Calculated properties

[r²SCAN+rVV10] Na(110) on RhSi(110) (FeSi structure): work of separation = 1.56 J/m², work of adhesion (at most twice the metal's surface energy) = 0.53 J/m², contact angle = 0 degrees, spacing = 1.74 Å
[r²SCAN] NiSi2(110)/Si(110) interface with Ga substituted for Si, 0.8 × 10¹⁴ atoms per square centimeter (remark: an idealized interface; this method failed its lab check): shift of the electron barrier (doped less clean) = 0.01 eV
[r²SCAN with HSE06 band edges] Si (100) contacted by α-FeSi2, with segregated Te (remark: this method failed its lab check): electron barrier = 0.64 eV, hole barrier = 0.48 eV
[r²SCAN+rVV10 with HSE06 band edges] monoclinic As2Se3 (010) with an orthorhombic InOF (101) overlayer: valence offset (film less substrate) = -1.99 eV, conduction offset (film less substrate) = -0.81 eV
[r²SCAN+rVV10] trigonal TiSe2 (0001) on top of rhombohedral In6WO12 (0001) (remark: this method failed a lab check: work of separation): work of separation = 0.40 J/m²
[r²SCAN+rVV10] cubic LuPd (100) on top of cubic Laves phase HfMo2 (100): work of separation = 3.65 J/m², shortest distance across = 2.55 Å, contact potential = 0.84 eV
[r²SCAN+rVV10] C49 ZrSi2 (010) on top of rosiaite-type PbSb2O6 (10-12) (remark: this method failed a lab check: work of separation): work of separation = 2.53 J/m²
[r²SCAN+rVV10] tetragonal YSi2 (001) on top of orthorhombic V3B4 (001): work of separation = 4.02 J/m², shortest distance across = 2.10 Å, contact potential = 0.49 eV
[HSE] Sn in place of Ge or Si at the interface of C49-TiSi2(010) on Si0.5Ge0.5(001), 1.62×10¹⁴ per cm² (remark: an idealized interface; the same calculation in r2SCAN failed its lab check): electron barrier = 0.61 eV, hole barrier = 0.32 eV
[r²SCAN] Al2O3–crystalline ScZrN2 interface, with 2 interfacial O atoms per nm² (remark: a learned potential made the glass; this method failed its lab check): effective work function = 4.296 eV
[r²SCAN+rVV10] CsCl-type HoHg (110) on top of rhombohedral RbLaS2 (10-14): shortest distance across = 2.78 Å, interface dipole = 1.60 eV
[r²SCAN+rVV10] interface between Ir (111) and NbO (110) (remark: this method failed its lab check): work of separation = 3.73 J/m², work of adhesion (at most twice the metal's surface energy) = 3.73 J/m², contact angle = 74 degrees